Calculated properties

Compound & Symmetry & Theory & net magnetization [μB/atom] \\
\hline
Mg₃MnO₄ & R3̄m & r2SCAN+U & 0.00 \\